First-principles data

Compound	Symmetry	Method	Formation energy [eV atom⁻¹]	experiment
Pa6CoCl15	#229	r2SCAN+U+rVV10	-1.80	-
ZnTe (zinc telluride)	#136	r2SCAN+rVV10	-0.47	ZnTe (F-43m): formation enthalpy -117.57 kJ/mol, or -0.60927 eV/atom
CdVO3	Pnma	r2SCAN+U	-2.06	-
Nb2CoP	P21/m	DFT-r2SCAN	-0.70	-
Pd6Ca2B	#225	DFT-r2SCAN	-0.70	-
InLa5Te4	#87	r2SCAN+rVV10	-1.61	-
CaAgRb2Cl6	#123	r2SCAN+rVV10	-1.96	-
Sn2MnTl3Te6	#12	r2SCAN+rVV10	-0.33	-
PtTa2	#69	DFT-r2SCAN	-0.47	-
Rh6Ca2B	#225	DFT-r2SCAN	-0.37	-
Sn8InBa3	#156	DFT-r2SCAN	-0.40	-
Al6Co5	#71	DFT-r2SCAN	-0.46	-